Simulation summary

Mg4Ru2CuAg [P4/mmm], 2 + 2 superlattice | rMS-RPBEl (remark: doubtful: it includes the strain energy of another functional's geometry) | formation energy: 0.01 eV/atom
CaLaGa4 [F-43m] | MACE-MPA-0 (machine-learned potential) | formation energy: -0.52 eV/atom
tetragonal Al2VZn [I-4m2, #119] | r²SCAN | formation energy: -0.21 eV/atom
MgPb2SnSe2S2 [Cm], 1 + 1 superlattice | PBEsol | formation energy: -0.69 eV/atom
PdNi2 [P-3m1] | LDA (remark: doubtful: it includes the strain energy of another functional's geometry) | formation energy: 0.11 eV/atom
tetragonal SiTi2 [P4/nmm, #129] | AM05 (remark: doubtful: it includes the strain energy of another functional's geometry) | formation energy: -0.70 eV/atom
tetragonal S4VZn2 [I-4, #82] | PBEsol | formation energy: -0.66 eV/atom
monoclinic FSeY [C2/m, #12] | PET-MAD-S 1.6 (machine-learned potential) | formation energy: -3.17 eV/atom